| crystal | symmetry | system | method | theoretical band gap [eV] | experiment |
|---|---|---|---|---|---|
| tetragonal lithium silver chloride (LiAgCl$_{2}$) | P4/mmm | - | PBEsol | 1.17 | - |
| trigonal hafnium niobium nitride (Hf$_{5}$NbN$_{6}$) | P$\bar{3}$m1 | under biaxial strain of +1% in the (0001) plane | SCAN | 0.00 | - |
| rhombohedral Li-Cu compound Li$_{2}$Cu | R3m | - | PW91 | 0.00 | - |
| ZnO (zinc(II) oxide) | - | +2% [0001] uniaxial strain | PBEsol | 0.60 | unstrained ZnO (P63mc): band gap 3.37 eV (300 K) |